{"formula": "WGeSi", "sg": "C2/m, #12", "xc": "DFT (PBE)", "formation energy from the elements [eV per atom]": -0.03}